Simulation summary

formula & symmetry & method & result \\
\hline
LaLuO3 & Pnma & r2SCAN & elastic modulus c11 267 GPa; elastic modulus c12 102 GPa; elastic modulus c13 118 GPa; elastic modulus c22 224 GPa; elastic modulus c23 105 GPa; elastic modulus c33 261 GPa \\
Sc4Se3S2 & C2/m & r2SCAN & elastic modulus c44 43.1 GPa; elastic modulus c55 39.4 GPa; elastic modulus c66 59.4 GPa; elastic modulus c15 0.4 GPa; elastic modulus c25 -7.1 GPa; elastic modulus c35 17.6 GPa \\